Simulation summary

B2GP-PLYP-D3(BJ)//ωB97X-D3(BJ) run on gas-phase EI fragmentation pathway BH(OH2) + e⁻ → B(OH2) + H⁺ + 2e⁻ (remark: not checked against measurements; a structure keeps a stray imaginary mode; the neutral has a lower form) finished: thermochemical threshold energy at 0 K = 17.11 eV
B2GP-PLYP-D3(BJ)//ωB97X-D3(BJ) run on gas-phase dissociative ionization e⁻ + ZrCl(OMe)3 → ZrCl(OMe)2⁺ + OCH3 + 2 e⁻ (remark: not checked against measurements) finished: thermochemical threshold energy at 0 K = 11.39 eV